{"formula": "TiV2Fe", "sg": "Immm", "xc": "DFT-r2SCAN", "mean Bader charge (Ti) [e]": 1.14, "mean Bader charge (V) [e]": 0.18, "mean Bader charge (Fe) [e]": -1.49}
{"formula": "Ca2RhO4", "sg": "Pbam", "xc": "DFT-r2SCAN", "mean Bader charge (Ca) [e]": 1.56, "mean Bader charge (Rh) [e]": 1.55, "mean Bader charge (O) [e]": -1.17}
{"formula": "Ti3Ru4Ga", "sg": "Pmmm", "xc": "DFT-r2SCAN", "mean Bader charge (Ti) [e]": 1.46, "mean Bader charge (Ru) [e]": -1.18, "mean Bader charge (Ga) [e]": 0.33}
{"formula": "Y5Co4", "sg": "C2/m", "xc": "DFT-r2SCAN", "mean Bader charge (Y) [e]": 1.37, "mean Bader charge (Co) [e]": -1.72}
{"formula": "Li4Mn3V(PO4)4", "sg": "Pm", "xc": "r2SCAN+U", "mean Bader charge (Li) [e]": 0.91, "mean Bader charge (Mn) [e]": 1.60, "mean Bader charge (V) [e]": 1.58, "mean Bader charge (P) [e]": 3.86, "mean Bader charge (O) [e]": -1.59}
{"formula": "NaGaSeS", "sg": "I2_12_12_1", "xc": "r2SCAN+rVV10", "mean Bader charge (Na) [e]": 0.86, "mean Bader charge (Ga) [e]": 1.22, "mean Bader charge (Se) [e]": -0.99, "mean Bader charge (S) [e]": -1.09}
{"formula": "SrAg2ZrCl8", "sg": "P-1", "xc": "r2SCAN+rVV10", "mean Bader charge (Ag) [e]": 0.61, "mean Bader charge (Sr) [e]": 1.65, "mean Bader charge (Zr) [e]": 2.45, "mean Bader charge (Cl) [e]": -0.66}
{"formula": "Pt6Cu5In", "sg": "P2/m", "xc": "DFT-r2SCAN", "mean Bader charge (Pt) [e]": -0.49, "mean Bader charge (Cu) [e]": 0.39, "mean Bader charge (In) [e]": 1.02}